orthorhombic barium strontium cadmium arsenide BaSrCdAs2(110) (space group Cmc2_1), 8.7 Å thick by r2SCAN meta-GGA → IP 2.93 eV
monoclinic Al6N4PSb (space group Cm), V(Al)^{0} (site 2 of 6), cell size N_atoms = 24 by r2SCAN meta-GGA → average outward movement of the atoms coordinating the defect site 0.198 Å, max. displacement of host atoms 1.421 Å